Simulation summary

When B_Hf in monoclinic HfO₂ (charge +3, B relaxed off the site, like an interstitial beside a vacancy, no free-carrier scattering, 1e20 defects/cm³, averaged over directions) is calculated with PBEsol (partly with r²SCAN force constants) + T-matrix and Boltzmann transport (remark: the same calculation in r2SCAN missed its lab check on dopants that give free carriers; the defect's scattering is probably a little low; the host's anharmonic force constants fit less well than usual), the κ_L (300 K, boundary MFP 20 nm) is 4.17 W/(m·K), the κ_L (300 K, boundary MFP 100 nm) is 5.97 W/(m·K) and the κ_L (300 K, boundary MFP 1000 nm) is 8.12 W/(m·K).
When C_O in rock-salt MgO (net spin 1 μB at charge -1 and 0 μB at charge -2) is calculated with HSE06 (remark: such values missed their lab check), the relaxation energy in charge state -1, from the equilibrium geometry of charge state -2 is 1.15 eV, the Huang-Rhys parameter for charge state -1, from the relaxed geometry of charge state -2 is 16, the effective mode energy in charge state -1, one-dimensional -1/-2 configuration coordinate is 64 meV, the relaxation energy in charge state -2, from the equilibrium geometry of charge state -1 is 1.14 eV, the Huang-Rhys parameter for charge state -2, from the relaxed geometry of charge state -1 is 16 and the effective mode energy in charge state -2, one-dimensional -1/-2 configuration coordinate is 65 meV.
When an ordered monolayer of the alkyne C10H18 (R-C≡CH → RCC* + ½ H2, R = octyl) on Pt(111) (clean surface) (4.28 molecules per nm², 2 per cell) is calculated with BEEF-vdW on rev-vdW-DF2 geometries (remark: this kind of calculation missed its lab check; such changes were mostly too negative), the ΔΦ is -2.35 eV.
When Pt on C's site in C (Fd-3m) (in its lowest form at each charge) is calculated with HSE06, the change in defect formation energy at -1.5% volumetric strain under hydrostatic deformation, charge state -1, Fermi level at the VBM is 670 meV, the change in defect formation energy at +1.5% volumetric strain under hydrostatic deformation, charge state -1, Fermi level at the VBM is -652 meV, the strain-induced change in formation energy of the defect in charge state -1 with the Fermi level at the valence band maximum, most favourable orientation, (001) biaxial strain of -2% is 1435 meV, the strain-induced change in formation energy of the defect in charge state -1 with the Fermi level at the valence band maximum, most favourable orientation, (001) biaxial strain of +2% is -1776 meV, the strain-induced shift in formation energy for the lowest-energy defect orientation, uniaxial stress along [110], -1% strain, q = -1, E_F = E_VBM is 332 meV and the strain-induced shift in formation energy for the lowest-energy defect orientation, uniaxial stress along [110], +1% strain, q = -1, E_F = E_VBM is -445 meV.
When In_Si at the C core of the 90° Shockley partial dislocation in CSi (F-43m, No. 216) (Burgers vector 1/6⟨112⟩, line along ⟨110⟩, glide plane (111), core structure: glide set, with the double-period reconstruction, one defect per 12.3 Å of line) is calculated with r2SCAN, the nearest-neighbor distance of In at the dislocation core, charge state -1 is 2.15 Å, the net atomic charge of In at the dislocation core from Löwdin population analysis, charge state -1 is 0.69 e, the distance from the dislocation core center to the most stable site, q = -1 is 3.6 Å and the ΔV/V (Voronoi) of its most favorable site in the clean core (q = -1) is 6.6 %.
We ran r2SCAN on a Zn atom (bonded to 4 O; 2.78 Å from the defect) at an O vacancy with one H 2.2 Å away (charge -1; as H on metal; the missing O was bonded to 2 Ga and 1 Zn; the metals nearest to the vacant site are Ga at 1.6 Å, Zn at 1.7 Å, Ga at 2.7 Å, Zn at 3.1 Å and Zn at 3.2 Å) in amorphous 1:1:2 indium-gallium-zinc oxide (remark: such values missed their lab check; a learned potential made the glass; metals trap two of the electrons, and in HSE06 such forms are almost never as stable as charge +1; includes a lasting rearrangement of the glass) and found that its ⁶⁷Zn quadrupole coupling constant (C_Q) is 10.8 MHz and its quadrupole asymmetry parameter η is 0.59.
We ran r2SCAN on polar Pca2₁ ZrO₂ with cation-site fractions of 3.12% Al and 3.12% V (stress-free, one quasi-random Zr30AlVO64 cell, single domain, axis 1 the long one and 3 along the polarization as counted from fluorite) (remark: not checked against measurements) and found that its piezoelectric charge coefficient (d33) is -2.0 pm/V, its piezoelectric charge coefficient (d31) is -7.8 pm/V, its piezoelectric charge coefficient (d32) is -2.5 pm/V, its piezoelectric charge coefficient (d15) is -9.2 pm/V, its piezoelectric charge coefficient (d24) is 13.3 pm/V and its effective piezoelectric coefficient d33,f of a clamped film along c is -4.61 pm/V.
When an ordered monolayer of the thiol C10H5F17S (R-SH → RS* + H*, R = 1H,1H,2H,2H-perfluorodecyl, H* on a surface anion) on bare tetragonal SrTiO3(001), SrO-ended (3.3 molecules per nm², 1 per cell) is calculated with rev-vdW-DF2 (remark: this kind of calculation missed its lab check), the monolayer thickness (top atom of the uncoated surface to top atom of the molecules, excluding H) is 14.6 Å.
We ran r²SCAN on HSE06 geometries on the V_La–N_O complex in hexagonal La₂O₃ (charge -3, spin 1/2, on the O site with 6 La at a mean 2.73 Å, about C1 symmetry, nucleus: La with 6 O at 2.38 to 2.75 Å and 1 N at 2.74 Å, 2.74 Å from the atom with the most spin, mean of 2 alike) (remark: the isotropic part lacks core polarization) and found that its isotropic part of the ¹³⁹La hyperfine tensor is -17.1 MHz and its anisotropic ¹³⁹La hyperfine coupling constant b (A∥ = a + 2b) is 1.82 MHz.
We ran HSE06 on Ru_W in O₃W (P2₁/c, No. 14) and found that its classical barrier for nonradiative electron capture in the 0 charge state is 0.16 eV.
When HI adsorbed on the Al-terminated Al₃Ti(110) surface pre-covered by 6.4 I nm⁻² (1.4 nm² cell) is calculated with rev-vdW-DF2 (remark: the layer has a lower arrangement that the search missed), the I–H bond length in the adsorbate is 1.65 Å.
We ran RPBE//rev-vdW-DF2 on the reaction SiH3CH3* → CH3* + SiH3* on Si-terminated HfSi(210) (axes b < c < a) (remark: not checked against measurements) and found that its ΔE of reaction with adsorbates at infinite separation is 0.77 eV.
When interstitial La in amorphous Pd₈₀Si₂₀ (relaxed from the largest voids, mean over sites) is calculated with RPBE on r²SCAN geometries (remark: not checked against measurements; a learned potential made the glass; other atoms move most in some hops), the saddle-point solution energy of the lowest-barrier hop vs. bulk La is -0.95 eV.
We ran r²SCAN+rVV10 on the etch step (*Ge)GeBr3 + F(g) → *Ge• + GeBr3F(g) (F• breaking the last Ge-Ge back bond; once the site has reacted with 2 Br2) on Br-terminated Ge(100)-(2×1), one Br per dimer atom (1.28 nm² cell) (remark: includes the strain of a crowded layer; other bonds change too) and found that its ZPVE correction to ΔE_rxn (separated products relative to separated reactants) is 0.04 eV.
When Al_Y in C-type O₃Y₂ (charge +1, spin 1/2, on the Y site with 6 O at a mean 2.28 Å, about C1 symmetry, nucleus: O with 3 Y at 2.23 to 2.34 Å, with the most spin) is calculated with DD-PBE0 on HSE06 geometries, the isotropic hyperfine parameter a for ¹⁷O is -43.2 MHz, the axial component of the ¹⁷O hyperfine tensor, (A∥ − A_iso)/2 is -122 MHz, the ¹⁷O C_Q is -14.7 MHz and the local spin population from Voronoi analysis is 0.824 electrons.
We ran ωB97X-D3(BJ) on gaseous V(OH)(OEt)3 (name: triethoxo(hydroxo)vanadium) and found that its energy of zero-point vibrations is 6.163 eV.
We ran r2SCAN on AlAs:Mg (F-43m, N_Mg = 3.4×10²⁰ cm⁻³, 1.56% of Al sites) (periodic array of neutral dopants, at the undoped r2SCAN lattice, no spin-orbit coupling) (remark: not checked against measurements) and found that its penetration of the Fermi level into the valence band is 0.082 eV and its conduction band minimum relative to the Fermi level is 1.859 eV.
We ran DD-r²SCAN on C on Si's site next to Ti on Si's site in beta-Si3N4 (P63/m) (net spin 0 μB at charge 0 and 1 μB at charge -1, in a metastable form at charge 0) and found that its configuration-coordinate difference ΔQ between the q = 0 and q = -1 equilibrium geometries is 1.00 amu^½ Å and its largest atom displacement on changing charge state, 0/-1 is 0.08 Å.
When N₂H₄(ads) → 2 NH₂(ads) on Mo(110) with 6.2 preadsorbed I atoms per nm² (1.12 nm² cell) is calculated with r²SCAN+rVV10//rev-vdW-DF2 (remark: the same calculation in rev-vdW-DF2 missed its lab check on clean surfaces' barriers; only an estimate, as no saddle converged), the activation energy (E_a) relative to the adsorbed reactant state is 0.85 eV, the activation barrier for the back reaction starting from separately adsorbed products is 3.40 eV and the transition-state destabilisation relative to the clean surface, both energies referenced to the gas (positive = less stable) is 1.11 eV.
We ran RPBE//rev-vdW-DF2 on the bond scission step NH₃* → NH₂* + H* on the Al/Co-terminated (110) facet of CoAl at an initial coverage of 3.3 I* per nm² (0.91 nm² cell) and found that its activation energy (E_a) relative to the adsorbed reactant state is 1.04 eV, its activation barrier for the back reaction starting from separately adsorbed products is 1.37 eV and its transition-state destabilisation relative to the clean surface, both energies referenced to the gas (positive = less stable) is -0.08 eV.
When C trapped at a vacancy of Ru in Ru2Al3 (I4/mmm) (C next to 4 Ru and 1 Al, one Al atom moved from its own site to a site of Ru, including the vacancy's formation, C taken from diamond, removed Ru referred to the pure element) is calculated with RPBE on rescaled r²SCAN geometries (remark: not checked against measurements), the solution energy without ZPE correction is 3.55 eV.
We ran HSE06 on r²SCAN geometries on an In atom (with a share of the trapped electrons; neighbours O at 2.22, 2.24, 2.25 and 2.31 Å; nearest metal Ga at 2.75 Å; 1.69 Å from the defect) at an O vacancy holding one H (charge -1; as H on metal; the missing O was bonded to 1 In and 2 Ga; nearest metals Ga at 1.6 Å, In at 1.7 Å, Ga at 2.1 Å, Ga at 3.2 Å and Ga at 3.8 Å) in a-InGaO (In:Ga = 1:2) (remark: such values missed their lab check, which had only other elements; a learned potential made the glass; metals trap two of the electrons, and in HSE06 such forms are almost never as stable as charge +1) and found that its ¹¹⁵In NMR quadrupolar coupling parameter C_Q is -209 MHz and its quadrupole asymmetry parameter η is 0.86.
When gaseous SbMe2(NiPr2) (name: (diisopropylamido)dimethylantimony) is calculated with ωB97M-V//ωB97X-D3(BJ), the contribution of nitrogen 2p atomic orbitals to the molecular orbital that loses an electron on vertical ionization is 72 %, the contribution of carbon 2p atomic orbitals to the molecular orbital that loses an electron on vertical ionization is 19 %, the contribution of carbon 2s atomic orbitals to the molecular orbital that loses an electron on vertical ionization is 4 % and the root-mean-square radius of the orbital emptied on vertical ionisation is 1.7 Å.
We ran HSE06-D3(BJ)//r²SCAN+rVV10 with a CCSD(T) cluster correction on the etch step (*O)3Si(NH2) + HCl(g) → (*O)3SiCl + NH3(g) (HCl replacing NH2) on (101) α-cristobalite SiO₂ bearing 4.9 NH₂ groups per nm² (1.63 nm² cell) (remark: r2SCAN+rVV10 missed its lab check on barriers; a higher saddle may lie on the way; a lower path may exist; the saddle covers only a later part of the step; the surface is metastable, as it has a lower form) and found that its transition-state energy minus the sum of the isolated reactant energies is 0.54 eV.
We ran DD-PBE0 on HSE06 geometries on the Coᵢ–Zn_Si complex in diamond cubic Si (charge 0, spin 1/2, about Cs symmetry, nucleus: Zn with 4 Si at 2.29 to 2.60 Å and 1 Co at 2.40 Å, part of the defect, 2.4 Å from the atom with the most spin) (remark: the ground state is unsure; may be spin-contaminated; the isotropic part lacks core polarization) and found that its isotropic hyperfine coupling constant of ⁶⁷Zn is -6.69 MHz and its b(⁶⁷Zn) (hyperfine convention A∥ = a + 2b) is -4.97 MHz.
When a single PtSe₂ sheet placed on a single polar sheet of CuBiP₂Se₆ (√3×√3 on 1×1 cells, rotated by 30°, the polar layer strained to fit, the polar layer's dipole towards PtSe2, which lies on its side with the Cu) is calculated with optB86b-vdW (remark: not checked against measurements; sensitive to the choice of valence shells), the binding energy per area between adjacent layers is 22.30 meV/Å² and the distance from the top atomic plane of the lower layer to the bottom atomic plane of the upper layer is 3.030 Å.
We ran r2SCAN on the Hᵢ–Te_As complex in ZB AsGa (charge 0) (remark: such values missed their lab check, which had only other elements; one k-point can split like atoms by about 0.3 eV) and found that its initial-state ΔBE(Ga 2p) vs. defect-free crystal (single atom at r = 0.8 Å from defect center) is -0.77 eV, its ΔE_B(Ga 2p) relative to the perfect crystal (initial state, mean of 3 atoms 3.9 Å from the defect centre) is -0.13 eV and its ΔE_B(Ga 2p) relative to the perfect crystal (initial state, mean of 3 atoms 4.2 Å from the defect centre) is 0.17 eV.
We ran harmonic transition-state theory on RPBE//rev-vdW-DF2 on the bond scission step SiH₂Cl₂* → SiHCl₂* + H* on the Co/Si-terminated (100) facet of CoSi at an initial coverage of 8.5 Cl* per nm² (1.17 nm² cell) (remark: the surface itself rearranges; it may split as it lands; getting through the layer probably has a higher barrier; the reactant is unbound in this method, so this means little) and found that its 200 °C forward rate constant, log10(k/s⁻¹) is -9.0, its 300 °C forward rate constant, log10(k/s⁻¹) is -5.4 and its 400 °C forward rate constant, log10(k/s⁻¹) is -2.9.
We ran RPBE//rev-vdW-DF2 on Al(CH₃)₂Cl adsorbed on the Al-terminated (100) face of RuAl after preadsorption of 11.2 CO species per nm² (1.07 nm² cell) (remark: the same calculation in rev-vdW-DF2 missed its lab check on clean surfaces; it binds differently on the clean surface) and found that its shift in adsorption energy vs. the clean surface (positive if weaker) is 1.01 eV.
We ran PBE0-D3(BJ)//ωB97X-D3(BJ) on the protonolysis reaction GeH₂(NH₂)₂(g) + NH₃(g) → GeH(NH₂)₃(g) + H₂(g) (remark: the same calculation in ωB97M-V missed its lab check on activation energies) and found that its enthalpy of the singlet transition state relative to the separated reactants at 298 K is 146.4 kJ mol⁻¹.
We ran r²SCAN+rVV10 on Ir(100) + 20.4 O/nm² (adsorbed on the bare surface) (1.18 nm² cell) (remark: a rebuilt layer, which a real surface needn't reach; from a provisional projection; r2SCAN+rVV10's magnetism here may be an artefact; this coverage is unstable against its neighbours, or a lower structure was missed) and found that its mean O-Ir ICOHP for added oxygen bonded to 2 Ir is -5.10 eV and its ⟨ICOBI⟩(O–Ir), added O, CN_Ir = 2 is 0.65.
We ran optB88-vdW//rev-vdW-DF2 on the elementary step SiHCl₃* → SiHCl₂* + Cl* on the Si termination of tetragonal WSi₂(112) at 12.9 nm⁻² O precoverage (1.24 nm² cell) (remark: not checked against measurements; the surface itself rearranges; may include a further rebuilding of the surface) and found that its ΔE of reaction with adsorbates at infinite separation is -0.61 eV.